crystal	space group	theory	calculated VBM–CBM gap [eV]
FeAl24B7N32	P1	HSE06	2.60